DFT results

With PBEsol ΔSCF on r2SCAN+rVV10 geometries, we obtain for a surface O atom (bonded to 3 Hf, and to Sn of the adsorbate; 1.6 Å below the adsorbate-free surface's top heavy atom) beside the adsorbed product of the step O-H* + Sn(NMe2)4 → O-Sn(NMe2)3* + HNMe2 on hydroxylated monoclinic HfO2(-111), with 2.3 terminal OH, 2.3 bridging OH and 2.3 H2O per nm² (coverage 0.76 per nm²) (remark: its lab check passed, but had no case like this; the product may have lower forms) a BE(O 1s) relative to E_vac of the surface prior to adsorption (single-line experimental calibration) of 534.73 eV and an O 1s binding energy shift relative to the substrate peak of -0.15 eV.